Calculated properties

According to PET-OMat-S (machine-learned potential), HgCdSe2 (R3m) (at the lattice parameters of HgZnSe2) (remark: without LO-TO splitting) has a highest zone-center phonon frequency of 210 cm-1.